crystal; symmetry; system; theory; result
ThCuKS3; Cmcm; CB electrons; HSE06 with spin–orbit coupling; thermoelectric power at 300 K and a carrier density of 1e+21 cm⁻³ -34 μV/K
Pt2IrLa4; C2/m; -; r2SCAN; "EFG V_zz (Ir) -11.9 ×10²¹ V/m²; asymmetry parameter η of the Ir EFG tensor 0.77; Ir quadrupolar coupling constant C_Q (absolute value) 234 MHz; maximum iridium nuclear quadrupole resonance (NQR) frequency 128 MHz; EFG V_zz (Pt) -13.7 ×10²¹ V/m²; asymmetry parameter η of the Pt EFG tensor 0.24"
diamond-cubic Ge; Fd-3m; Br on Ge's site; HSE06; "donor level (+/0) above E_v 0.49 eV; donor ionization energy (+/0) 0.28 eV"
IrRhMoV; Pmmm; -; r2SCAN; "maximum molybdenum nuclear quadrupole resonance (NQR) frequency 0.194 MHz; EFG V_zz (Ir) 3.84 ×10²¹ V/m²; asymmetry parameter η of the Ir EFG tensor 0.49"
TiCe3Rb3S8; R-3m; -; HSE06; computed minimum direct band gap 2.06 eV
Mn2FrF6; Imma; -; HSE06; "computed minimum direct band gap 1.07 eV; computed band gap in the presence of spin-orbit coupling 1.07 eV"
In3AuY2; Pmm2; Au-197 Mossbauer data; r2SCAN; "quadrupole splitting (QS) at the Au site 3.37 mm/s; EFG V_zz (Au) 31.7 ×10²¹ V/m²; asymmetry parameter η of the Au EFG tensor 0.17"
PbSe; P63/mmc; -; r²SCAN shifted to the HSE06 gap with spin–orbit coupling; α_dir(589 nm) 41 per μm
RbBa2CeBr8; P2/m; -; HSE06; size of the largest magnetic moment inside any cerium atomic sphere 0.99 μ_B
Cs2SrEuBi2; P-4m2; -; r²SCAN+U; lowest magnon propagation speed 0.27 km/s
Pd6NiCo; P4/mmm; -; r2SCAN; "average Bader volume of Co 10.9 Å^3; average Bader volume of Ni 11.2 Å^3; average Bader volume of Pd 15.1 Å^3"
MnHgKCl5; C2/c; -; r²SCAN+U+rVV10; "EFG V_zz (Hg) -20.5 ×10²¹ V/m²; asymmetry parameter η of the Hg EFG tensor 0.25"